When a Si vacancy with added 3 H near the interface of SiO2 on Si(001) (model 3) (Si side of interface 1, d = 3.4 Å) is calculated with r2SCAN (remark: one site in one model; a nearby site is lower; a lower state of another sort isn't counted; includes a wider rearrangement of the stack; not checked against measurements), the binding energy (positive if bound) relative to 3 separate atoms of interstitial H 8.3 Å into the Si (Fermi level at the VBM of Si) is 5.15 eV and the binding energy (positive if bound) relative to 3 separate atoms of interstitial H 8.3 Å into the Si (Fermi level at mid-gap of Si) is 6.29 eV.